| Formula | Case | Functional | Remark | Defect level (+1/0) above E_V of 4H-SiC [eV] | Defect level (0/-1) above E_V of 4H-SiC [eV] |
|---|---|---|---|---|---|
| C on Si's site with added F near the interface of nitrided SiO2 on the polar faces of 4H-SiC | 5.8 Å into 4H-SiC from interface 1, Si face (0001) of 4H-SiC against nitrided SiO2 | TASK | one site in one model; a metastable level in HSE06; the same calculation in HSE06 missed its lab check | 1.83 | 1.33 |